Calculated properties

| Formula | Case | Method | Remark | Result |
|---|---|---|---|---|
| an O vacancy with added N near the interface of monoclinic HfO2(001) on amorphous SiO2 | 0.8 Å into the monoclinic HfO2 from interface 2 | DFT-r2SCAN | one site in one model; a lower state of another sort isn't counted; not checked against measurements | passivation reaction energy (negative if exothermic) exchanging atoms with N2 molecules (Fermi level at mid-gap of monoclinic HfO2) 0.10 eV; passivation reaction energy (negative if exothermic) from NH3, releasing 3/2 H2 (Fermi level at mid-gap of monoclinic HfO2) 1.09 eV |
| ordinary Si-Si bond with one extra N, near the interface of Si4O5N2 with Si(001) | in the silicon, 1.0 Å away from interface 1 | HISS | one site in one model; not checked against measurements | E(products) − E(reactants) for passivation by atom exchange with molecular N2, with ε_F at silicon midgap -0.42 eV; reaction energy for passivation by NH3 with release of 3/2 H2 (E_F at Si mid-gap, negative = exothermic) 0.81 eV |
| an O vacancy with added N near the interface of amorphous SiO2 on amorphous InGaZnO4 (model 2) | 1.2 Å into the amorphous InGaZnO4 from interface 1 | HISS | one site in one model; the defect moves or rebonds away from this site; a nearby site is lower; a lower state of another sort isn't counted; a lower structure may be missing; an unsure charge correction; its depth differs with its charge; not checked against measurements | E_reaction (passivation, N2 reservoir) at E_F = E_midgap of amorphous InGaZnO4, negative for exothermic 1.31 eV; passivation reaction energy at the midgap Fermi level of amorphous InGaZnO4, NH3 consumed and 3/2 H2 formed (negative if exothermic) 2.53 eV |
| regular As-As bond with added N near the interface of Al2O3 on As-terminated In0.5Ga0.5As(001) | interface 1 (Al2O3 on the upper As-terminated In0.5Ga0.5As(001) face), 1.2 Å into the In0.5Ga0.5As | HISS | one site in one model; includes a wider rearrangement of the stack; not checked against measurements | defect passivation energy with a reservoir of N2 molecules and a mid-gap Fermi level in In0.5Ga0.5As (negative for an exothermic reaction) 1.31 eV; passivation energy ΔE_pass with NH3 as precursor and 3/2 H2 as by-product (negative = exothermic), E_F at midgap of In0.5Ga0.5As 2.54 eV |
| oxygen-vacancy–nitrogen complex near the interface of Al2O3-capped GaN(0001) | a-Al2O3/GaN(000-1) N-face, interface 2, 1.1 Å into the a-Al2O3 | DFT-HSE06 | one site in one model; the defect moves or rebonds away from this site; not checked against measurements | defect passivation energy with a reservoir of N2 molecules and a mid-gap Fermi level in GaN (negative for an exothermic reaction) -1.06 eV; passivation energy ΔE_pass with NH3 as precursor and 3/2 H2 as by-product (negative = exothermic), E_F at midgap of GaN 0.05 eV |
| near-interface V_S–N defect in an a-Al2O3/ML MoS2 stack | defect depth 1.5 Å from interface 1, host monolayer MoS2 | HSE06+D3(BJ) | one site in one model; not checked against measurements | E_pass with N2 molecules, E_F at midgap of monolayer MoS2, negative means exothermic -1.20 eV; passivation reaction energy (negative if exothermic) from NH3, releasing 3/2 H2 (Fermi level at mid-gap of monolayer MoS2) -0.09 eV |